Relaxed structures from a DFT study of these cases:
- interstitial Ar in WN (Pm-3m); Ar takes a site of N and pushes that atom out
- a neutral N vacancy in WN (Pm-3m)
- Ar trapped at a vacancy of N in WN (Pm-3m)
- a neutral W vacancy in WN (Pm-3m)
- Ar trapped at a vacancy of W in WN (Pm-3m)
- Ar migration by the interstitial mechanism in WN (Pm-3m); at rest Ar takes a site of N and pushes that atom out

They can include metastable forms, forms that only their symmetry keeps from distorting, and reference structures, such as a clean host or a free molecule. Many lattices were held, and may come from another functional. Learned potentials proposed many of the starting structures, and made any amorphous part.

A supercell (1 Ar, 48 N and 48 W atoms), relaxed in r2SCAN:
97
Lattice="8.2168 0 8.2168 0 8.2168 8.2168 -8.2168 0 8.2168" pbc="T T T"
N -0.001 0.001 2.055
N 2.064 0.041 4.113
N -0.128 2.049 4.094
W 1.73 2.044 4.155
W 2.047 0.024 6.185
N 4.106 0.035 6.167
W -0.027 2.052 6.193
N -0.009 4.11 6.171
W 2.048 4.083 6.188
W 3.924 2.04 6.475
N -4.125 2.048 8.093
N -6.165 0 8.216
N 6.155 0.005 8.217
W -2.027 2.052 8.188
N -0.006 2.052 8.213
N -2.045 4.112 8.211
N 2.046 4.113 8.236
N 0.004 6.172 8.222
W 2.064 6.163 8.236
N 4.099 2.048 8.341
W 2.01 2.052 8.257
W 6.187 2.052 8.391
W -4.064 2.046 9.953
W 0.042 2.051 10.228
W -6.159 0.033 10.271
N -4.103 0.04 10.275
W -2.032 0.025 10.265
W 4.107 2.053 10.313
W -6.165 4.079 10.267
N -4.102 4.071 10.256
W -2.027 4.082 10.265
N 0.019 4.111 10.264
W 2.067 4.138 10.284
N 4.113 4.121 10.286
W -4.123 6.148 10.278
W 0.011 6.165 10.277
W 4.094 6.174 10.281
W -2.058 8.197 10.267
W -1.738 2.039 12.137
N -2.055 0.035 12.325
N 0.125 2.049 12.319
W 2.096 2.053 12.32
N 4.103 2.052 12.322
Ar -4.088 2.289 12.345
N -6.173 4.069 12.33
N -2.031 4.074 12.325
N 2.067 4.123 12.33
N 6.152 4.12 12.32
W -6.159 6.148 12.309
N -4.107 6.122 12.326
W -2.046 6.147 12.323
N 0.007 6.168 12.328
W 2.06 6.175 12.31
N 4.11 6.195 12.327
N -2.065 8.202 12.32
W 6.103 2.054 12.354
W 4.132 2.055 14.328
N 0 0.005 14.37
N -2.043 2.055 14.39
W 0.166 2.053 14.405
N -4.111 4.074 14.409
N 0.001 4.1 14.372
W 2.045 4.127 14.376
N 4.102 4.118 14.368
W 6.149 4.107 14.371
W -2.054 4.263 14.382
W -4.114 6.142 14.384
W 0.004 6.147 14.389
W -8.215 6.174 14.389
W 4.104 6.182 14.382
W 6.163 8.063 14.382
W -6.171 8.194 14.376
N -4.116 8.204 14.368
W -2.069 8.214 14.369
N -0.008 8.211 14.386
N -0.011 2.054 16.424
W 1.995 2.051 16.433
N -2.06 4.1 16.436
N 2.052 4.104 16.431
W -2.049 6.147 16.435
N -4.106 6.169 16.44
N 0.005 6.152 16.439
N 4.111 6.157 16.438
W 6.168 6.174 16.434
N -2.047 8.21 16.429
W 2.064 6.158 16.452
N 2.046 8.208 16.45
W -0.001 2.051 18.433
W -2.058 4.124 18.482
N -0.004 4.104 18.489
W 0.01 6.158 18.494
N 0.017 8.21 18.481
W 2.069 8.184 18.502
N 4.114 8.202 18.504
W -2.047 6.176 20.541
N 0.004 6.156 20.544
N 2.068 8.2 20.547

A supercell (1 Ar, 48 N and 48 W atoms), relaxed in r2SCAN:
97
Lattice="8.2168 0 8.2168 0 8.2168 8.2168 -8.2168 0 8.2168" pbc="T T T"
N -0.02 -0.001 2.03
W 1.805 2.088 4.018
N -0.08 2.031 4.082
W -4.082 2.055 6.145
W -2.031 0.025 6.151
N -0.006 0 6.166
N -4.116 0.056 6.16
W 0.069 2.074 6.191
W -2.035 4.102 6.161
N -0.003 4.117 6.165
N -6.173 0.009 8.209
N -2.025 0.008 8.201
N 6.144 -0.001 8.212
N -4.105 2.029 8.186
W -2.035 2.056 8.211
N 0.026 2.056 8.199
W 2.14 2.052 8.224
N 4.09 2.056 8.21
N -2.035 4.11 8.223
N 2.062 4.12 8.233
W -2.039 6.17 8.209
N -0.002 6.173 8.224
W 2.045 6.177 8.237
W 6.023 2.057 8.29
W -6.196 0.018 10.241
W -2.011 0.02 10.25
W 6.147 0.002 10.245
W 0.025 2.045 10.205
W -4.093 2.116 10.156
W 4.099 6.103 10.213
W 4.117 2.052 10.291
W -6.165 4.084 10.293
N -4.105 4.106 10.288
W -2.027 4.072 10.284
N 0.006 4.11 10.262
W 2.057 4.127 10.252
N 4.111 4.101 10.29
W -4.116 6.152 10.285
W 0.016 6.169 10.272
W -1.916 2.082 12.18
W -4.035 0.255 12.297
N 0.051 2.025 12.299
W 2.053 2.041 12.31
N 4.096 2.05 12.323
W 6.128 2.041 12.331
N 2.062 4.1 12.324
N 6.168 4.095 12.32
W 1.997 6.086 12.302
W 6.21 6.105 12.327
N -4.109 6.185 12.325
W -2.067 6.162 12.324
N -0.01 6.167 12.327
N 4.109 6.294 12.303
N -2.047 8.214 12.314
N 2.04 8.214 12.328
N -6.164 4.107 12.356
N -2.075 4.108 12.351
Ar -4.292 2.289 13.459
N -1.929 2.068 14.347
N -0.001 0.004 14.39
W 2.009 0.003 14.375
W 0.146 2.071 14.381
N -0.006 4.114 14.377
W 2.021 4.12 14.394
N 4.105 4.086 14.364
W -6.153 4.235 14.439
W -2.158 4.276 14.414
W 0.022 6.133 14.39
W -8.205 6.178 14.388
W -4.1 6.271 14.39
W 2.024 8.142 14.426
N 4.071 8.118 14.372
W 6.115 8.102 14.385
N -4.127 4.299 14.484
W 4.127 6.066 14.471
N -0.015 2.052 16.407
W 2.036 2.06 16.435
N -2.059 4.118 16.439
N 2.055 4.11 16.445
N -4.107 6.228 16.442
W -2.038 6.17 16.443
N 0.002 6.162 16.439
W 2.045 6.157 16.44
N 2.07 8.208 16.438
N 4.111 6.137 16.457
W -0.015 2.053 18.382
N -4.11 8.2 18.424
W -2.043 4.111 18.46
N -0.001 4.107 18.47
W 0.015 6.162 18.491
N 0.032 8.213 18.458
W 2.078 8.203 18.478
N 4.111 8.207 18.491
N 0.015 6.16 20.544
W 2.07 6.171 20.525
N -1.916 8.187 20.536
N 2.057 8.21 20.535

A supercell (1 Ar, 47 N and 48 W atoms), relaxed in r2SCAN:
96
Lattice="8.2168 0 8.2168 0 8.2168 8.2168 -8.2168 0 8.2168" pbc="T T T"
Ar 0 0.001 2.146
N -2.062 -0.001 4.069
N 2.063 -0.001 4.069
N 0.001 2.062 4.069
N 0.001 -0.001 6.125
N -4.108 -0.001 6.163
W -2.056 0 6.152
N 4.109 -0.001 6.163
W 6.162 -0.001 6.173
W 0 2.056 6.152
N 0.001 4.108 6.163
W 0.001 6.161 6.173
N -2.04 -0.001 8.206
N 2.041 -0.001 8.206
W -2.045 2.045 8.196
N 0 2.04 8.206
W 2.046 2.045 8.196
W -6.152 2.064 8.245
N -4.101 2.058 8.218
N 4.102 2.058 8.218
W 6.153 2.064 8.244
N -2.058 4.101 8.218
N 2.059 4.101 8.218
W -2.064 6.152 8.245
W 2.065 6.152 8.244
N -6.162 0 8.259
N 6.163 -0.001 8.259
N 0.001 6.163 8.259
W -5.827 0 10.268
N -3.971 -0.001 10.268
N 0 0 10.272
W 2.003 0 10.271
N 3.972 -0.001 10.269
W 5.827 0 10.268
W 0.001 2.003 10.271
W -4.092 2.098 10.271
W 4.093 2.098 10.271
N 0 3.971 10.266
W -6.118 4.123 10.271
N -4.108 4.108 10.273
W -2.098 4.092 10.271
W 2.099 4.092 10.271
N 4.109 4.108 10.273
W 6.119 4.124 10.271
W 0 5.827 10.268
W -4.124 6.118 10.271
W 4.125 6.118 10.271
N -2.04 -0.001 12.337
N 2.041 -0.001 12.337
W -2.045 2.045 12.347
N 0.001 2.04 12.337
W 2.046 2.045 12.347
W -6.151 2.065 12.3
N -4.1 2.058 12.325
N 4.101 2.058 12.325
W 6.152 2.065 12.3
N -6.157 4.116 12.325
N -2.059 4.1 12.325
N 2.059 4.1 12.325
N 6.158 4.116 12.325
W -6.171 6.171 12.347
N -4.116 6.157 12.325
W -2.065 6.151 12.3
N 0.001 6.154 12.285
W 2.066 6.151 12.3
N 4.117 6.157 12.325
W 6.172 6.171 12.347
N 0 -0.001 14.415
W -4.107 2.058 14.38
W 0 2.055 14.39
W 4.109 2.058 14.38
W -6.158 4.108 14.38
N -4.108 4.108 14.38
W -2.058 4.107 14.38
N 0.001 4.107 14.38
W 2.059 4.107 14.38
N 4.109 4.108 14.38
W 6.159 4.108 14.38
W -4.108 6.158 14.38
W 0.001 6.16 14.369
W 4.109 6.158 14.38
W -6.161 8.216 14.39
W 2.057 8.216 14.369
N -2.058 4.115 16.435
N 2.059 4.115 16.435
N -4.101 6.158 16.435
W -2.044 6.171 16.413
N 0 6.176 16.422
W 2.045 6.171 16.413
N 4.102 6.158 16.435
N 0 2.053 16.476
W 0.001 2.39 18.485
N 0 4.245 18.485
W 0 6.213 18.488
W -2.003 8.216 18.488
N 0 6.176 20.554

A supercell (1 Ar, 48 N and 47 W atoms), relaxed in r2SCAN:
96
Lattice="8.2168 0 8.2168 0 8.2168 8.2168 -8.2168 0 8.2168" pbc="T T T"
N -2.091 0.002 4.116
N 0.003 2.019 4.108
W 2.053 2.031 4.253
N -4.1 0.004 6.123
N -0.011 0.004 6.202
N 4.117 0.004 6.202
W 0.012 2.058 6.165
W 4.094 2.056 6.165
N -0.003 4.111 6.163
W 2.054 4.11 6.181
W 2.052 0.009 6.269
N -2.018 0.002 8.208
N 6.126 0.002 8.208
N -4.113 2.018 8.216
W -2.06 2.054 8.232
N -0.001 2.078 8.218
W 2.053 2.086 8.229
N 4.108 2.078 8.219
W 6.166 2.054 8.232
N -2.056 4.108 8.216
N 2.053 4.129 8.221
N -0.004 6.189 8.214
N 2.053 0 8.269
W -1.952 0.01 10.271
W 6.059 0.01 10.271
Ar -6.163 0.7 10.271
W -3.987 2.005 10.271
W 8.094 2.005 10.27
W 0.015 2.084 10.271
W 4.092 2.085 10.271
W -6.164 4.064 10.271
N -4.109 4.091 10.271
W -2.04 4.115 10.271
N 0.003 4.127 10.271
N 4.104 4.127 10.271
W 6.148 4.115 10.271
W 2.053 4.19 10.271
W -4.116 6.128 10.271
W -0.059 6.228 10.271
N -0.2 8.18 10.271
N -2.018 0.002 12.333
N 2.053 0 12.273
N -4.113 2.018 12.325
W -2.06 2.054 12.309
N -0.001 2.078 12.323
W 2.053 2.086 12.312
N 4.108 2.078 12.323
W 6.166 2.054 12.31
N -6.163 4.098 12.328
N -2.057 4.108 12.326
N 2.054 4.129 12.321
N 6.163 4.108 12.326
W -6.163 6.137 12.32
N -4.112 6.143 12.322
W -2.055 6.166 12.332
N -0.005 6.189 12.328
N 4.111 6.189 12.328
W 6.162 6.166 12.332
W 2.053 6.233 12.387
N 2.053 8.185 12.531
N -0.011 0.004 14.339
W 2.052 0.009 14.273
W 0.012 2.058 14.377
W 4.094 2.056 14.377
N -4.107 4.111 14.38
W -2.056 4.114 14.379
N -0.003 4.111 14.378
W 2.054 4.11 14.361
N 4.11 4.111 14.378
W 6.161 4.115 14.379
W -4.103 6.173 14.377
W -0.007 6.171 14.381
W 4.114 6.173 14.381
W -2.054 8.215 14.379
W 6.162 8.215 14.379
N -6.163 8.185 16.228
W 2.053 2.032 16.288
N 0.003 2.019 16.433
N -2.054 4.108 16.432
N 2.053 4.099 16.43
N 0.002 6.143 16.436
W 2.053 6.138 16.439
N 4.105 6.143 16.436
W -6.163 6.234 16.372
N -4.106 6.19 16.431
W -2.055 6.166 16.427
W 6.162 6.166 16.427
N -0.001 4.091 18.487
W 0.006 6.13 18.488
W -4.05 6.227 18.488
N -3.909 8.179 18.488
N 0.05 8.214 18.488
W 2.054 8.209 18.488
N 4.057 8.214 18.487
N 0.002 6.143 20.539
W -0.007 6.171 22.594

A supercell (1 Ar, 48 N and 47 W atoms), relaxed in r2SCAN:
96
Lattice="8.2168 0 8.2168 0 8.2168 8.2168 -8.2168 0 8.2168" pbc="T T T"
N -2.022 0.003 4.071
N 0.006 2.064 4.09
W 2.071 1.925 4.225
W 2.033 4.11 6.147
W -0.005 2.022 6.161
W -2.019 4.122 6.167
N 0.003 4.105 6.166
W -6.146 1.925 8.101
N -2.046 0 8.204
N -4.11 2.039 8.215
W -2.073 2.04 8.211
N -0.009 2.045 8.212
W 2.043 2.067 8.226
N 4.112 2.07 8.222
N -2.072 4.096 8.217
N 2.048 4.103 8.216
W -2.041 6.158 8.244
N 6.194 0.003 8.255
W 6.18 2.075 8.262
N 0.011 6.154 8.252
W -2.038 0.001 10.272
W 2.016 0.015 10.271
W 5.965 0.017 10.272
W -4.033 1.915 10.272
W 0.012 2.005 10.272
W 4.095 2.078 10.272
N -6.187 2.155 10.271
N -0.029 3.975 10.272
N -4.133 4.085 10.272
W -2.166 4.082 10.272
W 2.098 4.136 10.272
N 4.081 4.136 10.272
W 6.051 4.16 10.272
W -0.069 5.83 10.271
W -4.11 6.127 10.272
Ar 0.482 8.181 10.268
N -2.046 0 12.339
N -4.11 2.039 12.328
W -2.073 2.04 12.332
N -0.009 2.045 12.331
W 2.043 2.067 12.317
N 4.112 2.07 12.321
W 6.18 2.075 12.281
N -6.177 4.099 12.325
N -2.072 4.095 12.326
N 2.048 4.104 12.327
N 6.144 4.123 12.327
W -6.171 6.134 12.328
N -4.103 6.154 12.321
W -2.041 6.158 12.299
N 0.011 6.155 12.291
N 4.107 6.181 12.331
W 6.146 6.182 12.348
W 2.071 6.195 12.378
N 2.052 8.192 12.383
W -6.108 8.213 14.333
N -4.086 8.215 14.337
W -0.005 2.022 14.382
W -4.122 2.083 14.38
W 4.095 2.083 14.379
N -4.105 4.105 14.377
W -2.019 4.122 14.376
N 0.003 4.105 14.377
W 2.033 4.11 14.396
N 4.112 4.105 14.382
W -4.103 6.135 14.374
W 4.113 6.135 14.386
W -0.019 6.192 14.382
W -2.06 8.204 14.358
N 0.001 8.212 14.379
W 2.109 8.213 14.427
N 4.13 8.215 14.423
W 6.157 8.204 14.403
N -2.072 4.123 16.433
N 2.039 4.098 16.435
W 2.046 6.134 16.432
W -6.145 6.195 16.381
N -4.11 6.181 16.429
W -2.071 6.182 16.412
N -0.008 6.169 16.426
N 4.114 6.154 16.438
N -6.163 8.192 16.376
N 0.006 2.064 16.453
N 2.048 8.209 16.457
W -0.117 2.334 18.488
N -0.042 4.204 18.488
W 2.09 4.241 18.489
W -0.009 6.178 18.488
W -4.11 6.276 18.488
N -4.107 8.208 18.488
N -0.006 8.202 18.488
N 4.068 8.212 18.488
N 2.048 8.21 20.519
N -0.008 6.169 20.55
W -0.019 6.192 22.594
N 0 8.212 22.598
